According to PBE, CaAl2ZrO6 [R32] (remark: doubtful) has an average electron effective mass of 1.41 m₀. According to GFN1-xTB (tight binding), a 2D slab of ZrPtS2Se2 (+3.2% biaxial strain in its plane) (remark: doubtful) has an average electron effective mass of 0.58 m₀. According to PBE, AlInGa2O6 [P-3m1] (+1.5% biaxial strain in the (10-10) plane, other dimensions held) has an average electron effective mass of 0.22 m₀. According to PBEsol, NaSbTe2 [R-3m] (+2.4% uniaxial strain along [0001]) has an average electron effective mass of 0.13 m₀. At the optB88-vdW level, NaH2N [P42/ncm] shows an average electron effective mass of 0.38 m₀. At the PBEsol level, NaBiS2 (sodium bismuth sulfide) [I41/amd] (+2% biaxial strain in the (001) plane, other dimensions held) shows an average electron effective mass of 0.15 m₀. According to r2SCAN+D3(BJ), alpha-CsPbI3 [Pm-3m] has an average electron effective mass of 0.17 m₀. At the PBEsol level, BaMgSe2 [R-3m] shows an average electron effective mass of 0.40 m₀. According to LDA, InAlN2 [Cm] (-1.5% uniaxial strain along [100]) has an average electron effective mass of 0.19 m₀. At the PBE level, HfZrO4 (HZO) [Cmmm] (+1.5% biaxial strain in the (001) plane) (remark: doubtful) shows an average electron effective mass of 0.83 m₀. According to RPBE, geikielite (magnesium titanate) [R-3] (remark: doubtful) has an average electron effective mass of 3.65 m₀. According to PBEsol, pyrochlore lanthanum stannate (-4.5% biaxial strain in the (001) plane) has an average electron effective mass of 0.37 m₀.